[DFT (r2SCAN)] PbSi₂C₃ [P6₃mc], neutral missing Pb atom, 36-atom cell (remark: doubtful: the moment doesn't fit the electron count, so bands are partly filled on this k-mesh): total spin moment per cell = 1.12 Bohr magnetons, maximum spin magnetic moment on a single atom = 0.391 Bohr magnetons
[DFT-PBEsol] ordered Al₀.₃₇₅In₀.₃₇₅Ga₀.₂₅P₀.₂₅As₀.₇₅ [Pm]: E_f = -0.32 eV/atom